Compound  Space group  System  Theory  Yellowness b*  Chroma C*  Share of sunlight that a flat surface absorbs [%]  Transmittance of daylight through a film 10 nm thick [%]  Width of the hyperbolic range of photon energy [eV]  Contrast of the reflectance between polarisations at 633 nm [points]
KCu4As2  R-3m  wavelength: 633, thickness: 10  r2SCAN+rVV10  -5  6  55  37  1.01  3
Pt2In3Al  I-42d  wavelength: 633, thickness: 10  DFT (PBEsol)  25  28  25  55  0.00  0
Li2PdSn2  P-3m1  wavelength: 633, thickness: 10  DFT (PBEsol)  7  12  36  48  0.00  0
Ca3Au5  P-62m  wavelength: 633, thickness: 10  DFT (PBEsol)  11  13  36  41  0.00  44